Calculated properties

At the PBE0-D3(BJ)//ωB97X-D3(BJ) level, gaseous SnMe(OH) (name: hydroxo(methyl)tin) (remark: not checked against measurements) shows a vertical ionization potential of 8.38 eV, an adiabatic ionization energy (AIE) of 8.12 eV, a vertical electron affinity EA_v of 0.51 eV, an EA_ad of 0.65 eV and a negative-ion vertical detachment energy of 0.72 eV.

At the PBE0-D3(BJ)//ωB97X-D3(BJ) level, gaseous Co(OMe) (name: methoxocobalt) (remark: not checked against measurements; a ground state's spin is unsure; not a one-electron transition, so may not be a spectrum's first strong band) shows a vertical ionization potential of 7.63 eV.